Computed values

Rh₄NiCu₅ (P3m1), ε_biax = -1% in the (0001) plane
functional: DFT (r2SCAN)
volume: 12.4 Å³/atom